compound, system, functional, Mo restoring force (t = 14.81 fs) [eV/Å], Mo restoring force (t = 28.15 fs) [eV/Å], Mo restoring force (t = 47.8 fs) [eV/Å], Mo restoring force (t = 70.25 fs) [eV/Å], Mo restoring force (t = 98.32 fs) [eV/Å], Mo restoring force (t = 137.62 fs) [eV/Å]
initially clean Mo(100) with 5.1 N atoms added per nm², "recoil ejection of Mo from the surface, single MD trajectory, 7.589 eV outward normal recoil of Mo (9 Mo-Mo, 2 Mo-N surface bonds, depth 0.44 Å below the top atom), cell area 0.79 nm², 0 K", r2SCAN molecular dynamics, 3.28, 3.01, 3.03, 2.13, 1.19, 0.72